{"compound": "As2Se3 (amorphous)", "system": "one CH4 molecule, TS geometry at one supercell's bottleneck, centred 2.2 Å from the nearest atom of the empty host, with a closest H–As contact of 2.57 Å", "method": "r²SCAN+rVV10", "remark": "a learned potential made the glass; one of the path's saddles is unconfirmed, so the barrier may be too low; a lower path may be missing", "harmonic wavenumber of the guest with the glass held still (13th highest mode) [cm-1]": 230, "harmonic wavenumber of the guest with the glass held still (14th highest mode) [cm-1]": 160}